First-principles data

[DFT (r2SCAN)] cubic rocksalt (B1) Ga0.75Sc0.25N with 2.08% boron substitution on the cation sublattice, fully relaxed Ga35Sc12BN48 supercell, one special quasi-random structure (remark: not checked against measurements): lattice constant a = 4.303 Å